Calculated properties

crystal & space group & case & functional & remark & result \\
\hline
Ir & Fm-3m & Pt on Ir's site & r2SCAN + defect scattering theory & spin-orbit coupling would change it & residual resistivity per atomic percent in the dilute limit 0.685 μΩ cm per at.% \\
product complex of the gas-phase ligand exchange InCp + AlCl3 → InCl + AlCpCl2 & - & S = 0 & ωB97X-D3(BJ) & - & Al–C distance (bond formed in the reaction) 2.23 angstrom; MBO of the Al–C bond that forms in the reaction 2.18 \\